{"formula": "Au₂Sb", "sg": "P4/nmm", "xc": "GGA-PBEsol", "density [g/cm^3]": 14.15, "mean nearest-neighbor separation [Å]": 2.817, "cell length a [Å]": 4.060, "unit-cell edge length c [Å]": 7.343, "average Au-site bond length (first coordination sphere) [Å]": 2.949}